{"formula": "Ge4SeS3", "sg": "P-1, #2", "case": "P_Se, ordered phase of the alloy, optimal growth conditions for incorporation, chemical potentials of -0.09 eV (P) and -0.48 eV (Se) relative to their elemental references", "xc": "r2SCAN+rVV10 with HSE06 band edges", "remark": "not checked against measurements", "defect formation energy ΔHD,q (q = +1, EF = EV) [eV]": 1.22, "defect formation energy ΔHD,q (q = 0, EF = EV) [eV]": 1.17, "defect formation energy ΔHD,q (q = -1, EF = EV) [eV]": 1.21, "defect formation energy E^f for a mid-gap Fermi level [eV]": 0.40}
{"formula": "scandium trialuminide (Al3Sc)", "sg": "Pm-3m, #221", "case": "W randomly substituted for Al, 8% of Al sites, equivalent to 5.8 per 100 total lattice sites", "xc": "DFT-PBEsol", "root-mean-square displacement of atoms from their ideal lattice positions [angstrom]": 0.07, "largest eigenvalue of the strain tensor relative to the volume-matched perfect crystal, in any cell, accurate to within 2 points [%]": 0.3}
{"formula": "gas-phase dissociation VH(NHMe)3⁺ → V(NHMe)3⁺ + H", "xc": "ωB97M-V//ωB97X-D3(BJ)", "remark": "not checked against measurements; unsure, as CCSD(T) disagrees", "fragmentation energy at 0 K [eV]": 2.17}
{"formula": "amorphous 3:2:1 indium-gallium-zinc oxide", "case": "In atom (neighbours O at 2.08, 2.14, 2.22 and 2.33 Å; H at 1.76 Å; nearest metal Ga at 2.88 Å; 1.76 Å from the defect) at interstitial H (charge -1; as H on metal; nearest metals In at 1.8 Å, In at 2.2 Å, Ga at 3.0 Å, Zn at 3.6 Å and In at 3.7 Å)", "xc": "LAK ΔSCF on r2SCAN geometries", "remark": "not checked against measurements; a learned potential made the glass; usually not the lowest form at this charge; includes a lasting rearrangement of the glass; without the cell's charged background, about 0.2 eV higher per unit of positive charge", "In 3d core-level binding energy shift relative to the In average in the defect-free film [eV]": 0.35}
{"formula": "restructured variant of non-crystalline Si3N4 carrying both NH and F", "case": "one impact of a neutral 50 eV Ar atom, incident at 55° from the normal, on a line that passes 0.90 Å from H 0.7 Å above the top and 0.89 Å from N at the top, slab at 0 K, depths below the host's highest atom, negative above it", "xc": "r2SCAN molecular dynamics", "remark": "one trajectory, not a mean; a learned potential made the glass", "shortest projectile–atom distance in the 0.8 fs snapshot [angstrom]": 3.04, "shortest projectile–atom distance in the 5 fs snapshot [angstrom]": 2.87, "shortest projectile–atom distance in the 9.2 fs snapshot [angstrom]": 2.45, "shortest projectile–atom distance in the 13.4 fs snapshot [angstrom]": 1.89, "shortest projectile–atom distance in the 17.7 fs snapshot [angstrom]": 1.58, "shortest projectile–atom distance in the 21.9 fs snapshot [angstrom]": 1.61}
{"formula": "initially unpassivated cubic TaN(100) with hydrogen adsorbed to an areal density of 7.8 atoms/nm²", "case": "reaction 1/2 H2(g) → H(surface), 0.77 nm² supercell", "xc": "RPBE//r2SCAN+rVV10", "remark": "not checked against measurements; a rebuilt layer, which a real surface needn't reach; r2SCAN+rVV10's magnetism here may be an artefact; the starting surface has a lower form", "mean differential reaction energy over the coverage step from 5.2 per nm² to this coverage [eV]": -0.47}
{"formula": "gaseous Hf(OMe)4(thf)", "case": "name: tetramethoxo(tetrahydrofuran)hafnium", "xc": "ωB97X-D3(BJ)", "smallest hafnium–oxygen internuclear separation (central atom to ligand) [angstrom]": 1.937, "longest center-to-ligand Hf–O distance [angstrom]": 2.370, "minimum O-Hf-O angle [deg]": 80, "largest angle subtended at Hf by two O atoms [deg]": 178}
{"formula": "dimerized Si(100) (2×1) with a monolayer of F, one on each dimer atom", "case": "C atom (bonded to 3 H and N; C-N 1.44 Å; one of 6 alike) of intact adsorbed Zr(NMe2)4, θ = 0.85 nm⁻²", "xc": "r2SCAN ΔSCF on r2SCAN+rVV10 geometries", "remark": "not checked against measurements; at best metastable, as a reacted form is lower", "C 1s BE shift relative to the average over 8 C atoms with 3 H and one N neighbor in free Zr(NMe2)4 molecules [eV]": 0.63, "initial-state part of the C 1s shift (relative to C bonded to 3 H and N in gaseous Zr(NMe2)4, a mean over 8 such atoms) [eV]": 1.48, "screening contribution to the C 1s CLS vs. C bonded to 3 H and N in gas-phase tetrakis(dimethylamido)zirconium, mean of 8 such atoms [eV]": -0.85}
{"formula": "face-centered cubic platinum", "case": "Vac_Pt-mediated Au_Pt diffusion, path: the lowest for long-range travel", "xc": "DFT-PBEsol", "remark": "a rival form or path lies close; this method missed its lab check", "lowest eigenvalue of the saddle-point elastic dipole tensor relative to the orientation-averaged ground state (positive for lattice expansion) [eV]": -0.6, "ΔP2 (ΔP1 ≤ ΔP2 ≤ ΔP3), principal values of the saddle-point elastic dipole minus the orientation-averaged ground-state dipole, positive = expansive [eV]": 2.8, "highest principal value of the activation elastic dipole tensor (saddle point minus orientation-averaged ground state, positive for expansion) [eV]": 11.1}
{"formula": "interstitial hydrogen close to the interface of a-HfO2 on 1L MoS2", "case": "depth of 0.5 Å in amorphous HfO2 from interface 2, 1 O neighbor(s) in charge state +1, 1 S neighbor(s) in charge state -1", "xc": "HSE06+D3(BJ)", "remark": "one site in one model; one charge is only metastable; this method missed its lab check; includes rebonding", "ΔQ (+1/-1) [amu^½ Å]": 8.0}
{"formula": "wurtzite gallium nitride", "sg": "P63mc, #186", "case": "Re_Ga, charge +1, spin 1/2, about Cs symmetry, nucleus: Ga with 4 N at 1.93 to 1.98 Å, 3.28 Å from the atom with the most spin, mean of 2 alike", "xc": "PBEsol on HSE06 geometries", "e²qQ/h for ⁶⁹Ga [MHz]": 11.8, "spin density integrated over the atom's Voronoi cell [electrons]": 0.008}
{"formula": "N on C's site with added H near the interface of SiO2 on the polar faces of 4H-SiC", "case": "3.9 Å into the 4H-SiC from interface 1, the Si face, (0001), of 4H-SiC against SiO2", "xc": "DFT-r2SCAN", "remark": "one site in one model; the passivant doesn't stay bonded at the defect; its depth differs with its charge; not checked against measurements", "H trapping energy relative to the H interstitial 7.0 Å into 4H-SiC (positive = bound), EF = EV of 4H-SiC [eV]": -0.31}
{"formula": "an O vacancy near the interface of amorphous SiO2 on monolayer MoS2", "case": "6.5 Å into the amorphous SiO2 from interface 2, at a site bonded to 2 Si", "xc": "HSE06+D3(BJ)", "remark": "one site in one model; this method missed its lab check", "isotropic hyperfine coupling constant A_iso of the 29Si nucleus with the most spin density, charge state +1 [MHz]": -1214.4}
{"formula": "amorphous 1:1:4 indium-gallium-zinc oxide", "case": "O atom (bonded to 1 In and 3 Zn; 3.73 Å from the defect) at interstitial H (charge -1; as a hydroxyl; nearest metals Zn at 2.3 Å, Zn at 2.7 Å, Zn at 2.7 Å, Ga at 2.8 Å and In at 2.8 Å)", "xc": "DFT-r2SCAN", "remark": "such values missed their lab check; a learned potential made the glass; metals trap two of the electrons, and in HSE06 such forms are almost never as stable as charge +1; includes a lasting rearrangement of the glass", "¹⁷O quadrupolar coupling constant C_Q [MHz]": -2.92, "quadrupole asymmetry parameter η": 0.21}
{"formula": "bare Ir(111) substrate", "case": "ordered monolayer of the sulfonic acid C8H18O3S (R-SO3H → RSO3* + ½ H2, R = octyl)", "xc": "optB88-vdW on rev-vdW-DF2 geometries", "remark": "not checked against measurements; a thicker slab probably binds a little more strongly; a small difference, which magnifies errors", "ΔE per added molecule (3.93 → 4.49 molecules/nm², ΔE < 0 favorable) [eV]": -1.7, "ΔE per added molecule (4.49 → 5.24 molecules/nm², ΔE < 0 favorable) [eV]": -0.8}
{"formula": "IGZO (InGaZnO4)", "sg": "P2/m, #10", "case": "Hf_In-F_i associate, ordered cation arrangement, at the In site with 6 O nearest neighbours, mean distance 2.19 Å, net magnetization 1 μB in charge state +1 and 0 μB in charge state 0, metastable structure in charge state 0", "xc": "DFT-HSE06", "ΔQ (+1/0) [amu^½ Å]": 3.72, "maximum ionic displacement between the +1 and 0 charge states [angstrom]": 0.22}
{"formula": "bare α-Al2O3(0001)", "case": "reaction Al(OiPr)3* + 3 H* (on O) → Al vacancy holding 3 H + Al(OiPr)3(g) at a top Al atom (originally bonded to 3 O), 1.37 nm² cell", "xc": "RPBE//r2SCAN+rVV10", "remark": "not checked against measurements", "energy change on desorption of the etch product [eV]": 4.70}
{"formula": "zincite (zinc oxide)", "case": "S_O-Vac_O associate, charge +1, spin 1/2, about Cs symmetry, nucleus: O with 4 Zn at 1.93 to 2.00 Å, 1.93 Å from the atom with the most spin, mean of 2 alike", "xc": "DFT-HSE06", "remark": "this charge is never the stable one", "p-orbital spin population in the atom's PAW sphere [electrons]": 0.021}
{"formula": "4H-silicon carbide", "sg": "P63mc, #186", "case": "Ca_C, 4H host, Ca at a hexagonal C site (off-site relaxed), charge +3, 1 unpaired electron, without free-carrier scattering, 1e20 defects per cm³, 300 K, RTA", "xc": "r2SCAN + T-matrix and Boltzmann transport", "remark": "this method missed its lab check on dopants that give free carriers; the defect's scattering is probably a little low; leaves out scattering by the defect's spin or reorientation; may not be converged in the phonon mesh; rough, as its electronic state depends on the k-points", "phonon frequency f_50 at 50% of the accumulated κph [THz]": 2.1, "phonon MFP at 50% thermal conductivity accumulation [nm]": 1200}
{"formula": "free-standing (111)-cut slab of Pbca TiO2 (brookite) containing 4 layers of metal atoms", "case": "H2O adsorbed on both surfaces at 4 per 74 Å² each, indexed to lattice parameters 9.2, 5.4 and 5.1 Å", "xc": "r2SCAN+rVV10", "remark": "not checked against measurements", "layer-resolved ECoN averaged over both slab faces, cation layer 1 from the surface": 5.5, "layer-resolved ECoN averaged over both slab faces, cation layer 2 from the surface": 5.7}
{"formula": "C_O with added H near the a-Al2O3/a-In3GaZn2O8 interface", "case": "depth in a-Al2O3 = 0.3 Å, relative to interface 1", "xc": "HISS", "remark": "one site in one model; includes a wider rearrangement of the stack; an unsure charge correction; the passivant doesn't stay bonded at the defect; not checked against measurements", "ΔE_pass relative to H2 molecules, EF at mid-gap of a-In3GaZn2O8 (negative = exothermic) [eV]": -2.24}
{"formula": "amorphous 1:4:1 indium-gallium-zinc oxide", "case": "Ga atom (bonded to 5 O; 3.91 Å from the defect) at an O vacancy (charge 0; the missing O was bonded to 3 Ga; nearest metals Ga at 1.5 Å, Ga at 1.6 Å, Ga at 2.6 Å, Ga at 3.5 Å and Zn at 3.5 Å)", "xc": "HSE06 on r2SCAN geometries", "remark": "such values missed their lab check; a learned potential made the glass", "⁷¹Ga quadrupolar coupling constant C_Q [MHz]": 22.1}
{"formula": "rutile GeO2", "sg": "P42/mnm", "case": "vacancy of Ge, net spin 1 μB at charge -1 and 2 μB at charge -2, in a metastable form at charge -1", "xc": "DFT-r2SCAN", "remark": "may be a broken-symmetry spin state", "ΔQ (-1/-2) [amu^½ Å]": 2.99, "maximum ionic displacement between the -1 and -2 charge states [angstrom]": 0.17}
{"formula": "rearranged form of amorphous HfO2 with F, then modified (O replaced by 2 F: 0.8 per nm²)", "case": "recoil ejection of HfF from the surface, kick away from the surface along its normal, on HfF as a whole, 2 Hf-O and 5 Hf-F anchoring bonds, Hf 1.77 Å below the topmost atom, 1.19 nm² cell, 0 K", "xc": "r2SCAN molecular dynamics", "remark": "not checked against measurements; it probably comes clear as an ion, and the cost of making it neutral is counted; may be off, as the trajectory didn't conserve energy well; a learned potential made the glass; the threshold for a recoil of one of its atoms alone could be quite different", "critical recoil energy for the Hf to be ejected as HfF5 [eV]": 16.2}
{"formula": "aluminum antimonide (AlSb)", "sg": "F-43m, #216", "case": "substitutional Sb on the Al site at the Al-core 90° Shockley partial, Burgers vector 1/6⟨112⟩, line along ⟨110⟩, glide plane (111), core structure: glide set, with the double-period reconstruction, one defect per 17.5 Å of line", "xc": "HSE06 on r2SCAN geometries", "remark": "the same calculation in r2SCAN missed its lab check in Si; includes the potential of a charged line, which depends on the cell", "binding energy to the dislocation in charge state +1 (positive = attractive) [eV]": 1.37, "binding energy to the dislocation in charge state +2 (positive = attractive) [eV]": 1.72}
{"formula": "hafnium diboride (HfB2)", "sg": "P6/mmm, #191", "case": "interstitial Al (Al_i) diffusion", "xc": "DFT-r2SCAN", "q_Bader(Al) at the transition state [e]": 1.79, "magnetic moment of Al at the transition state [Bohr magnetons]": 0, "relaxation volume at the saddle point [Å³]": 19.7, "shortest Al–B separation in the transition-state geometry [angstrom]": 1.92, "shortest Al–Hf separation in the transition-state geometry [angstrom]": 2.18}
{"formula": "H12Si108 model of a-Si:H with 10% H", "case": "reaction Si-Si + HCl → Si-Cl + H-Si of one molecule with one Si-Si bond, at one 2.41 Å bond picked as typical, with the attacked Si bonded to 4 Si, and the leaving Si to 4 Si at angles of 90°, 107° and 118° to the bond, with the molecule beside it, before it reacts", "xc": "r2SCAN+rVV10", "remark": "a learned potential made the glass", "net Bader charge of the silicon atom under attack [e]": 0.06, "AIM charge on the departing silicon atom [e]": 0.04, "Bader charge on the Cl atom of the molecule [e]": -0.48, "transferred-H Bader charge [e]": 0.20}
{"formula": "zinc-blende GeSi", "sg": "F-43m, #216", "case": "Au_i, ordered model, q = +1, without phonon-carrier scattering", "xc": "r2SCAN + T-matrix and Boltzmann transport", "remark": "this method missed its lab check on dopants that give free carriers; may not be converged in the phonon mesh; the real, disordered material conducts heat much less well; rough, as an atom is too loosely held to be harmonic", "phonon thermal conductivity at room temperature and a defect density of 1 × 10¹⁷ cm⁻³ [W/m-K]": 125, "lattice thermal conductivity at room temperature for a defect concentration of 1 × 10¹⁸ cm⁻³ [W/m-K]": 109, "phonon thermal conductivity at room temperature and a defect density of 1 × 10¹⁹ cm⁻³ [W/m-K]": 70.6, "κ_latt(300 K) at a defect concentration of 1×10²⁰ cm⁻³ [W/m-K]": 27.3}
{"formula": "aqueous Hf-O scission with HCl as the etching species (Hf(OH)F2-OHf(OH)3 cluster for HfO2)", "case": "microsolvated by 3 additional H2O, c(preassociated etchant) = 1 mol/L, entering ligand first adds to the metal center", "xc": "r2SCAN-D4/SMD//B3LYP-D4", "remark": "this method missed its lab check; includes the metal's uptake of water; the metal may hold too few waters; forms with a further bridge, which can be much lower, were left out", "relative Gibbs energy of the pre-reactive complex (25 °C, separated reactants as zero) [kJ/mol]": -112.9, "ΔG_TS1 relative to the sum of the isolated reactants (Hf–Cl bond making, T = 25 °C) [kJ/mol]": -93.1, "Gibbs energy with respect to the infinitely separated reactants of the intermediate with the bond intact and a new group other than water coordinated to the metal at 25 °C [kJ/mol]": -142.5, "Gibbs energy of the Hf–O cleavage transition state (TS2) at 25 °C measured from the reactants at infinite separation [kJ/mol]": -80.6, "Gibbs energy ΔG of the post-reactive complex relative to the reactants at infinite separation (25 °C) [kJ/mol]": -100.1}
{"formula": "α-In2Se3-type In2Se2Te QL, atomic order Se-In-Se-In-Te (bottom first)", "case": "AbBaC-stacked polar form on its own relaxed lattice, the reference polar form having its fourfold metal below", "xc": "DFT-r2SCAN", "remark": "not checked against measurements", "total-energy difference E − E(polar) [meV per 5-atom cell]": 7.11}
{"formula": "RuO2", "sg": "P42/mnm", "case": "cleavage on the (110) plane, rutile-type structure, cut between atomic planes 0.70 Å apart, with O outermost on both sides", "xc": "r2SCAN+rVV10 on r2SCAN geometries", "remark": "not checked against measurements; alternating moments, which are left out, would lower it", "unrelaxed cleavage energy (total for both faces) [J m⁻²]": 3.86, "peak cohesive stress in unrelaxed cleavage, approximated by the stress at r2SCAN's peak-stress opening [GPa]": 33.5}
{"formula": "amorphous SiO2 with 4.1 OH/nm²", "case": "band of the symmetric Si-O stretch of OH bonded to Si (one mode per cell) at the reacting site after the step O-H* + SiMe3Cl → O-SiMe3* + HCl, 1.5 nm² surface cell", "xc": "DFT-PBEsol", "remark": "one small patch, and a learned potential made the glass; the product may have lower forms", "average length of the stretching bonds [angstrom]": 1.635}